First-principles data

Within r2SCAN, the (10-12) surface of La$_{3}$CuGeS$_{7}$ (P6$_{3}$, No. 173) (remark: may be polar) is found to have a surface energy γ of 0.72 J/m^2.
The (111) surface of CaF2-type PtAl$_{2}$ was studied in r2SCAN, where its surface energy γ equals 1.29 J/m^2.
Within r2SCAN+rVV10, the (101) surface of CaLa$_{4}$N$_{4}$H (I4/m, No. 87) is found to have a surface energy γ of 0.98 J/m^2.
Within r2SCAN, the (331) surface of CaLuAg$_{2}$ (Fm-3m, No. 225) is found to have a surface energy γ of 0.91 J/m^2.
Within r2SCAN, the (11-20) surface of Chevrel phase CaMo$_{6}$S$_{8}$ is found to have a surface energy γ of 0.52 J/m^2.
The (102) surface of ZrNbGe (Pnma) was studied in r2SCAN, where its surface energy γ equals 2.26 J/m^2.
Within PBE, the (110) surface of LuRh3B (Pm-3m) is found to have a surface energy γ of 2.15 J/m^2.
Within r2SCAN, the (311) surface of Sc$_{2}$OsIr (Fm-3m, No. 225) is found to have a surface energy γ of 2.25 J/m^2.